Computed values

Within r²SCAN+U, a (110)-oriented WMo₂O₆ surface (P4₂/mnm) is found to have an ionization energy of 5.23 eV. Within r²SCAN, a (001)-oriented Li₆Nb₂O₇ surface (P-1) is found to have an ionization energy of 1.64 eV. The (0001) surface of Al2CS (P-3m1) was studied in r²SCAN, where its ionization energy equals 5.84 eV. a (010)-oriented Cu₂ZnGeSe₂S₂ surface (Pmn2₁) was studied in r²SCAN, where its ionization energy equals 5.01 eV. Within r²SCAN, a (101)-oriented Sc(NH₃)Cl₃ surface (P-1) is found to have an ionization energy of 7.62 eV. a (100)-oriented Li₂ZnGeTe₄ surface (I-4) was studied in r²SCAN+rVV10, where its ionization energy equals 5.48 eV. The (110) surface of jadeite (NaAlSi2O6) (C2/c) was studied in r²SCAN+rVV10, where its ionization energy equals 7.85 eV. Within r²SCAN+rVV10, the (100) surface of BiP5 (P21/m) is found to have an ionization energy of 4.37 eV.